Computed values

compound  space group  method  perceptual lightness L*  a* coordinate in CIELAB color space  yellowness (b*)  CIE 1976 a,b chroma
lanthanum yttrium arsenide (LaY2As3)  Immm  r²SCAN+rVV10  65  2  -1  2
HfRh4Al3  R-3m  r2SCAN meta-GGA  73  -2  7  8